Calculations on an In atom (with a share of the trapped electrons; neighbours O at 2.17, 2.17, 2.24, 2.27 and 2.33 Å; H at 2.38 Å; nearest metal In at 3.09 Å; 1.96 Å from the defect) at an O vacancy holding one H (charge -1; as H on metal; the missing O was bonded to 2 In and 2 Ga; nearest metals In at 1.6 Å, In at 2.0 Å, Ga at 2.2 Å, Ga at 3.0 Å and Ga at 3.3 Å) in non-crystalline In-Ga oxide of metal composition In:Ga = 2:1 with r²SCAN (remark: a learned potential made the glass; it may ionize in a larger cell; metals trap two of the electrons, and in HSE06 such forms are almost never as stable as charge +1; includes a lasting rearrangement of the glass) yield a defect-induced increase in the s-electron population of the atom's sphere of 0.05. With PBE0-D3(BJ)//ωB97X-D3(BJ), we obtain for the gas-phase protolysis Ti(NH2)CpCl2 + NH3 → Ti(NH2)2CpCl + HCl (remark: the same calculation in ωB97M-V missed its lab check on activation energies) a TS enthalpy at 298 K relative to separated reactants (singlet pathway, step 1 of 2) of 46.4 kJ/mol. With r²SCAN, we obtain for an O atom (bonded to 1 In and 3 Zn; 2.93 Å from the defect) at an O vacancy holding one H (charge +1; as H on metal; the missing O was bonded to 1 In and 2 Zn; nearest metals Zn at 1.8 Å, Zn at 1.9 Å, In at 2.4 Å, In at 3.4 Å and Zn at 3.5 Å) in non-crystalline In-Zn oxide of metal composition In:Zn = 1:1 (remark: not checked against measurements; a learned potential made the glass; without the cell's charged background, about 0.2 eV higher per unit of positive charge; with the core hole its sign may differ) an initial-state chemical shift of the O 1s binding energy from its mean in the defect-free film of -0.18 eV and an O 1s binding energy shift in the initial-state approximation, relative to the same atom without the defect of 0.14 eV. With HSE06 ΔSCF on r2SCAN+rVV10 geometries, we obtain for a Hf atom (in a molecule with no bond to the surface; bonded to 4 O) of intact adsorbed Hf(OtBu)4 on (0001) surface of β-Si₃N₄ with NH₂ and NH coverages of 6.0 and 6.0 nm⁻² (surface concentration Γ = 0.67 nm⁻²) (remark: its lab check passed, but had no case like this; its calibration, in a metal, may not carry over; less sure for a transition metal in a compound) an E_B(Hf 4f7/2) (adsorbate-free surface E_vac = 0, calibrated to one experimental line) of 20.74 eV.